Computed values

PBEsol ΔSCF on r2SCAN+rVV10 geometries run on a-HfO2 functionalized with OH at 6.7 groups/nm², C atom (bonded to 3 C) of intact adsorbed benzaldehyde, surface concentration Γ = 0.84 nm⁻² (remark: not checked against measurements; one small patch, and a learned potential made the glass) finished: core-level C 1s binding-energy shift (relative to C bonded to 3 C in gaseous benzaldehyde) = -0.73 eV
r2SCAN+rVV10 run on P4mm PbTiO3(001) ferroelectric capacitor with SrO-terminated SrRuO3(001) top and bottom electrodes in short circuit, 17 cation planes thick, ending in TiO2, cubic perovskite SrRuO3 strained to fit the film, abrupt single-domain model, with Al in place of all the outermost cations at its top interface, polarized toward the top interface, reached by spontaneous reversal from the opposite polarity, planes counted from the interface that the polarization points away from (remark: not checked against measurements) finished: mean cation Bader charge in cation plane 7 = 2.30 e, mean cation Bader charge in cation plane 8 = 1.43 e, mean cation Bader charge in cation plane 9 = 2.30 e, mean cation Bader charge in cation plane 10 = 1.43 e, mean cation Bader charge in cation plane 11 = 2.30 e, mean cation Bader charge in cation plane 12 = 1.43 e
r2SCAN + Boltzmann transport with a constant mean free path run on BaPtSb (space group P-6m2), r2SCAN structure (remark: not checked against measurements; without dispersion, so weakly bound layers or chains may lie too far apart) finished: transverse orbital magnetoresistance Δρ/ρ (averaged over three axes, with field times mean free path at 100 T nm) = 0.15 %, transverse orbital magnetoresistance Δρ/ρ (averaged over three axes, with field times mean free path at 1000 T nm) = 8.9 %, longitudinal orbital magnetoresistance Δρ/ρ (averaged over three axes, with field times mean free path at 100 T nm) = 0.057 %, longitudinal orbital magnetoresistance Δρ/ρ (averaged over three axes, with field times mean free path at 1000 T nm) = 1.8 %
r2SCAN meta-GGA run on P_Si at the CoSi2(111)/β-Si3N4(0001) coincidence interface (Si-terminated CoSi2), substitutional at the most loosely packed Si site, 0.49 nm² per solute, 4:1 supercell matching, rotation 0°, in-plane strain in Si3N4 of -1.2% and -1.2% (remark: not checked against measurements; an idealized interface, with no sites tried inside the Si3N4) finished: segregation energy from a substitutional site in bulk CoSi2 (negative if bound) = 0.03 eV
r2SCAN meta-GGA run on amorphous In-Ga-Zn-O (In:Ga:Zn = 4:1:1), O atom (bonded to 3 In and 1 Ga; 3.09 Å from the defect) at an O vacancy holding one H (charge +1; as H on metal; the missing O was bonded to 2 In, 1 Ga and 1 Zn; nearest metals Ga at 2.0 Å, Zn at 2.2 Å, In at 2.4 Å, In at 2.6 Å and In at 2.8 Å) (remark: not checked against measurements; a learned potential made the glass; without the cell's charged background, about 0.2 eV higher per unit of positive charge; with the core hole its sign may differ) finished: initial-state O 1s binding-energy shift (relative to its element's mean in the defect-free film) = -0.01 eV, initial-state O 1s binding-energy shift (relative to the same atom without the defect) = 0.01 eV
HISS run on InGaZnO4 (space group P2/m, no. 10), missing In atom adjacent to a missing O atom, ordered cations, In-site coordination 6 O (2.19 Å mean) and O-site coordination 3 In + 1 Zn (2.12 Å mean), magnetic moment 1 μB at charge +2 and 2 μB at charge +1, metastable structure in charge state +1 (remark: one charge is never the lowest (negative U)) finished: mass-weighted displacement ΔQ between the charge states (+2/+1) = 4.79 amu^½ Å, largest displacement of an atom between the charge states (+2/+1) = 0.26 Å
ωB97M-V//ωB97X-D3(BJ) run on gas-phase dissociation SiF2(OSiMe3) → SiF2 + OSiMe3 (remark: not checked against measurements) finished: bond dissociation energy at 0 K = 3.49 eV
r2SCAN + transition-state theory with a kT/h prefactor run on an N vacancy near the interface of Si3N4 on the polar faces of GaN, 3.9 Å into the GaN from interface 1, the Ga face, (0001), of GaN against Si3N4, total charge +2, reaction: H in the N vacancy → the vacancy + H on a nearby anion (remark: one path at one site in one model; a higher saddle may be missing; not checked against measurements) finished: log10 of the zero-point-corrected forward rate per second (at 125 °C) = -14.9, log10 of the zero-point-corrected forward rate per second (at 400 °C) = -3.3